Calculated properties

crystal & symmetry & method & result \\
\hline
VTe$_3$ & No. 63 & r2SCAN+rVV10 & elastic constant C$_{11}$ 131 GPa; elastic constant C$_{12}$ 10.6 GPa; elastic constant C$_{13}$ 26.5 GPa; elastic constant C$_{22}$ 35.9 GPa; elastic constant C$_{23}$ 25.4 GPa; elastic constant C$_{33}$ 148 GPa \\
NaAg$_2$TcBr$_8$ & No. 10 & r2SCAN+rVV10 & main component V$_{zz}$ of the EFG tensor at Na 0.34 ×10²¹ V/m²; (V$_{xx}$ − V$_{yy}$)/V$_{zz}$ at the Na site 0.46; unsigned quadrupole coupling constant (QCC) of Na 0.846 MHz; Na NQR frequency ν$_{NQR}$ (highest line) 0.437 MHz; main component V$_{zz}$ of the EFG tensor at Ag -2.25 ×10²¹ V/m²; (V$_{xx}$ − V$_{yy}$)/V$_{zz}$ at the Ag site 0.14 \\